We ran r²SCAN+rVV10 on SrCaCdSb2 (space group Cmc21) and found that its K<sub>0</sub> is 40 GPa.

We ran r2SCAN meta-GGA on HfNbGaC (space group P3m1) and found that its D<sub>calc</sub> is 9.63 g cm⁻³, its decomposition energy ΔE<sub>d</sub> (compound minus competing phases) is 83 meV per atom, its E<sub>coh</sub> is 6.48 eV/atom and its electronic density of states at the Fermi level N(E<sub>F</sub>) is 0.36 per eV per atom.

When cubic F1 Lu1 O1 (space group F-43m, #216) is calculated with HSE06 hybrid DFT, the net magnetization is 0.00 μB/atom.

We ran r²SCAN+U on U4O11 (space group C2/m) and found that its volume is 14.8 Å3/atom.

When hexagonal Lu1 Pb1 Rh1 (space group P-62m, #189) is calculated with r2SCAN meta-GGA, the net magnetization is 0.00 μB/atom.

We ran r2SCAN meta-GGA on monoclinic Hg3 Li8 S7 (space group C2/m, #12) and found that its D<sub>calc</sub> is 4.27 g cm⁻³, its decomposition energy ΔE<sub>d</sub> (compound minus competing phases) is 21 meV per atom and its E<sub>coh</sub> is 2.99 eV/atom.

We ran r2SCAN meta-GGA on Y2ScP3 (space group P-3m1) and found that its E<sub>form</sub> is -1.79 eV/atom.

We ran DFT (PBE) on tetragonal Cr1 Ge1 O6 W1 (space group P4<sub>2</sub>nm, #102) and found that its volume is 10.4 Å3/atom.